Computed values

According to DFT (r2SCAN), MgHfN₂ in #141 has a relative increase in r²SCAN κ_lat at room temperature on removing phonon-isotope scattering of 1.7 %.